When the Al–Li complex (Al_Ga–Li_i) in beta-Ga2O3 (space group C2/m) (charge +1, on the Ga site with 6 O at 1.94 to 2.07 Å, atom: Li with 4 O at 1.76 to 2.26 Å and 4 Ga at 2.31 to 2.60 Å, part of the defect) is calculated with PBEsol ΔSCF on r2SCAN geometries (remark: such values missed their lab check, which had only other elements), the Li 1s core-level binding energy shift relative to substitutional Li on the Ga site in charge state -2 is 2.12 eV. When AlN (P63mc) with O on 2.78% of the N sites (1.3×10²¹ cm⁻³) (periodic array of neutral dopants, at the undoped r2SCAN lattice, no spin-orbit coupling) is calculated with LAK on r2SCAN geometries (remark: not checked against measurements), the valence-band shift ΔEv relative to the undoped crystal, aligned at the host cores is -0.056 eV, the spectral weight retained by the valence band edge is 97 %, the O character at the top of the valence band is 0.4 %, the ΔE_CBM (doped minus undoped, host cores aligned) is -0.320 eV, the band-unfolding weight of the CBM state is 88 % and the O character at the bottom of the conduction band is 5.6 %.